HSE06 hybrid DFT gives triclinic La3KCs2Te5Se (P1, #1) (remark: doubtful: it includes the strain energy of another functional's geometry) an alloy formation enthalpy from the C2/m parent compounds Cs2KLa3Te6 and Cs2KLa3Se6 of 4.043 meV/atom.